DFT results

amorphous Ga2O3, O atom (bonded to 3 Ga at 1.83 to 1.91 Å), defect-free, quenched sample 1
functional: r2SCAN
remark: such values missed their lab check; a learned potential made the glass
¹⁷O QCC (C_Q): 6.04 MHz
quadrupolar asymmetry parameter ηQ: 0.21

amorphous InGaZnO4 of low density (4.75 g/cm³), O atom (bonded to 1 In and 2 Ga at 1.81 to 2.22 Å), defect-free, quenched sample 2
functional: HSE06 on r2SCAN geometries
remark: such values missed their lab check; a learned potential made the glass
¹⁷O QCC (C_Q): 5.63 MHz

amorphous gallium zinc oxide with an atomic Ga:Zn ratio of 1:5, O atom (bonded to 1 Ga and 2 Zn; 2.70 Å from the defect) at interstitial H (charge +1; as a hydroxyl; nearest metals Ga at 2.3 Å, Zn at 2.6 Å, Ga at 2.7 Å, Zn at 2.9 Å and Zn at 3.1 Å)
functional: LAK on r2SCAN geometries
remark: such values missed their lab check; a learned potential made the glass; the sign means little, as η is near 1
¹⁷O QCC (C_Q): -4.19 MHz

amorphous multicomponent oxide with In, Ga and Zn cations in a mole ratio of 1:4:1, O atom (bonded to 3 Ga at 1.80 to 1.93 Å), defect-free, quenched sample 2
functional: LAK on r2SCAN geometries
remark: such values missed their lab check; a learned potential made the glass
¹⁷O QCC (C_Q): 3.92 MHz

amorphous multicomponent oxide with In, Ga and Zn cations in a mole ratio of 2:1:2, O atom (bonded to 2 In and 1 Zn; 3.64 Å from the defect) at an O vacancy holding two H (charge 0; as two H on metals; the missing O was bonded to 3 In and 1 Ga; nearest metals Ga at 1.9 Å, In at 2.3 Å, In at 2.6 Å, In at 2.6 Å and Ga at 3.3 Å)
functional: LAK on r2SCAN geometries
remark: such values missed their lab check; a learned potential made the glass
¹⁷O QCC (C_Q): 4.93 MHz

amorphous In-Ga-Zn oxide (In:Ga:Zn = 3:1:2), O atom (bonded to 3 In and 1 Zn; 3.10 Å from the defect) at an O vacancy holding one H (charge +1; as H on metal; the missing O was bonded to 2 In, 1 Ga and 1 Zn; nearest metals In at 2.0 Å, In at 2.2 Å, Ga at 2.3 Å, Zn at 2.9 Å and Ga at 3.3 Å)
functional: LAK on r2SCAN geometries
remark: such values missed their lab check; a learned potential made the glass
¹⁷O QCC (C_Q): 2.36 MHz

amorphous indium zinc oxide with an atomic In:Zn ratio of 1:2, O atom (bonded to 2 In and 2 Zn; 2.75 Å from the defect) at an O vacancy holding one H (charge -1; as H on metal; the missing O was bonded to 4 In; nearest metals In at 1.9 Å, In at 2.2 Å, In at 2.3 Å, In at 2.7 Å and Zn at 2.9 Å)
functional: HSE06 on r2SCAN geometries
remark: such values missed their lab check; a learned potential made the glass; it may ionize in a larger cell; metals trap two of the electrons, and in HSE06 such forms are almost never as stable as charge +1
¹⁷O QCC (C_Q): 1.11 MHz

amorphous multicomponent oxide with In, Ga and Zn cations in a mole ratio of 2:1:1, O atom (bonded to 2 In and 1 Ga; 2.81 Å from the defect) at interstitial H (charge +1; as a hydroxyl; nearest metals Zn at 2.5 Å, In at 2.5 Å, In at 2.6 Å, Ga at 2.7 Å and In at 3.1 Å)
functional: HSE06 on r2SCAN geometries
remark: such values missed their lab check; a learned potential made the glass
¹⁷O QCC (C_Q): 6.01 MHz

amorphous multicomponent oxide with In, Ga and Zn cations in a mole ratio of 4:2:3, O atom (bonded to 4 In; 3.16 Å from the defect) at interstitial H (charge -1; as H on metal; nearest metals In at 1.8 Å, In at 2.2 Å, Zn at 2.4 Å, In at 2.5 Å and In at 3.1 Å)
functional: HSE06 on r2SCAN geometries
remark: such values missed their lab check; a learned potential made the glass; usually not the lowest form at this charge
¹⁷O QCC (C_Q): 2.66 MHz

amorphous In-Ga-Zn oxide (In:Ga:Zn = 1:3:6), O atom (bonded to 1 In and 3 Zn; 3.28 Å from the defect) at an O vacancy (charge 0; the missing O was bonded to 1 Ga and 3 Zn; nearest metals Zn at 1.4 Å, Zn at 1.6 Å, Zn at 2.0 Å, Ga at 2.5 Å and Zn at 2.9 Å)
functional: HSE06 on r2SCAN geometries
remark: such values missed their lab check; a learned potential made the glass
¹⁷O QCC (C_Q): 2.24 MHz

amorphous multicomponent oxide with In, Ga and Zn cations in a mole ratio of 1:1:4, O atom (of a hydroxyl; neighbours Zn at 1.99 Å (which has 4 O), Zn at 2.04 Å (5 O), Zn at 2.14 Å (5 O); H at 0.984 Å; 0.98 Å from the defect) at interstitial H (charge +1; as a hydroxyl; nearest metals Zn at 2.3 Å, Zn at 2.4 Å, Zn at 2.4 Å, Zn at 2.6 Å and Zn at 2.7 Å)
functional: HSE06 on r2SCAN geometries
remark: such values missed their lab check; a learned potential made the glass; includes a lasting rearrangement of the glass
¹⁷O QCC (C_Q): -5.49 MHz
quadrupolar asymmetry parameter ηQ: 0.35

amorphous In-Zn oxide (In:Zn = 1:3), O atom (bonded to 4 Zn at 1.90 to 2.05 Å), defect-free, quenched sample 1
functional: LAK on r2SCAN geometries
remark: such values missed their lab check; a learned potential made the glass
¹⁷O QCC (C_Q): -0.97 MHz

amorphous In-Ga oxide (In:Ga = 1:1), O atom (bonded to 3 In; 3.31 Å from the defect) at interstitial H (charge +1; as a hydroxyl; nearest metals Ga at 2.4 Å, In at 2.7 Å, Ga at 2.8 Å, In at 2.9 Å and In at 3.1 Å)
functional: r2SCAN
remark: such values missed their lab check; a learned potential made the glass; includes a lasting rearrangement of the glass
¹⁷O QCC (C_Q): 3.86 MHz
quadrupolar asymmetry parameter ηQ: 0.85

amorphous multicomponent oxide with In, Ga and Zn cations in a mole ratio of 2:1:3, O atom (bonded to 1 Ga and 3 Zn; 3.02 Å from the defect) at an O vacancy holding two H (charge +2; as one H on metal and a hydroxyl; the missing O was bonded to 1 In and 2 Zn; nearest metals Zn at 1.9 Å, In at 2.2 Å, Zn at 2.4 Å, In at 3.1 Å and Zn at 3.6 Å)
functional: LAK on r2SCAN geometries
remark: such values missed their lab check; a learned potential made the glass
¹⁷O QCC (C_Q): 3.08 MHz

amorphous multicomponent oxide with In, Ga and Zn cations in a mole ratio of 10:1:1, O atom (bonded to 4 In; 2.77 Å from the defect) at an O vacancy holding one H (charge -1; as H on metal; the missing O was bonded to 3 In; nearest metals Ga at 1.6 Å, In at 2.1 Å, In at 2.1 Å, In at 2.2 Å and In at 3.9 Å)
functional: HSE06 on r2SCAN geometries
remark: such values missed their lab check; a learned potential made the glass; it may ionize in a larger cell; metals trap two of the electrons, and in HSE06 such forms are almost never as stable as charge +1
¹⁷O QCC (C_Q): 1.99 MHz

amorphous In-Ga oxide (In:Ga = 1:2), O atom (bonded to 3 Ga at 1.88 to 1.94 Å), defect-free, quenched sample 1
functional: HSE06 on r2SCAN geometries
remark: such values missed their lab check; a learned potential made the glass
¹⁷O QCC (C_Q): 6.66 MHz

amorphous gallium zinc oxide with an atomic Ga:Zn ratio of 1:2, O atom (bonded to 2 Ga and 1 Zn at 1.87 to 2.04 Å), defect-free, quenched sample 2
functional: HSE06 on r2SCAN geometries
remark: such values missed their lab check; a learned potential made the glass
¹⁷O QCC (C_Q): 5.45 MHz

amorphous multicomponent oxide with In, Ga and Zn cations in a mole ratio of 5:1:6, O atom (bonded to 2 In and 2 Zn; 3.57 Å from the defect) at an O vacancy (charge 0; the missing O was bonded to 2 In and 1 Ga; nearest metals Ga at 1.5 Å, In at 1.8 Å, Zn at 3.2 Å, In at 3.3 Å and Zn at 3.4 Å)
functional: HSE06 on r2SCAN geometries
remark: such values missed their lab check; a learned potential made the glass; includes a lasting rearrangement of the glass
¹⁷O QCC (C_Q): 5.19 MHz

amorphous multicomponent oxide with In, Ga and Zn cations in a mole ratio of 1:2:1, O atom (bonded to 1 In, 1 Ga and 2 Zn at 1.96 to 2.13 Å), defect-free, quenched sample 2
functional: r2SCAN with semicore states
remark: such values missed their lab check; a learned potential made the glass
¹⁷O QCC (C_Q): 2.12 MHz

amorphous In-Ga-Zn oxide (In:Ga:Zn = 2:2:1), O atom (bonded to 3 Ga; 2.12 Å from the defect) at interstitial H (charge +1; as a hydroxyl; nearest metals Ga at 2.4 Å, In at 2.5 Å, Ga at 2.5 Å, Zn at 2.6 Å and Ga at 2.9 Å)
functional: LAK on r2SCAN geometries
remark: such values missed their lab check; a learned potential made the glass
¹⁷O QCC (C_Q): 5.19 MHz

amorphous multicomponent oxide with In, Ga and Zn cations in a mole ratio of 4:1:1, O atom (bonded to 3 In; 3.54 Å from the defect) at an O vacancy (charge +2; the missing O was bonded to 2 In and 1 Ga; nearest metals In at 2.1 Å, In at 2.2 Å, Ga at 2.2 Å, In at 3.2 Å and In at 3.9 Å)
functional: r2SCAN
remark: such values missed their lab check; a learned potential made the glass
¹⁷O QCC (C_Q): 4.55 MHz
quadrupolar asymmetry parameter ηQ: 0.17

amorphous multicomponent oxide with In, Ga and Zn cations in a mole ratio of 1:3:2, O atom (bonded to 1 In, 1 Ga and 1 Zn; 2.58 Å from the defect) at an O vacancy holding two H (charge 0; as two H on metals; the missing O was bonded to 1 Ga and 3 Zn; nearest metals Ga at 1.8 Å, Zn at 2.0 Å, Zn at 2.2 Å, Zn at 2.2 Å and Ga at 3.0 Å)
functional: LAK on r2SCAN geometries
remark: such values missed their lab check; a learned potential made the glass
¹⁷O QCC (C_Q): -1.42 MHz

amorphous multicomponent oxide with In, Ga and Zn cations in a mole ratio of 2:3:1, O atom (bonded to 3 In and 1 Ga; 3.12 Å from the defect) at interstitial H (charge +1; as a hydroxyl; nearest metals In at 2.7 Å, In at 2.8 Å, In at 2.9 Å, In at 2.9 Å and In at 3.0 Å)
functional: LAK on r2SCAN geometries
remark: such values missed their lab check; a learned potential made the glass
¹⁷O QCC (C_Q): 2.36 MHz

amorphous In-Ga-Zn oxide (In:Ga:Zn = 1:1:2), O atom (bonded to 2 In and 1 Ga; 2.83 Å from the defect) at interstitial H (charge -1; as H on metal; nearest metals Ga at 1.6 Å, Zn at 2.1 Å, Ga at 2.6 Å, Zn at 2.7 Å and Ga at 3.1 Å)
functional: HSE06 on r2SCAN geometries
remark: such values missed their lab check; a learned potential made the glass; usually not the lowest form at this charge
¹⁷O QCC (C_Q): 5.59 MHz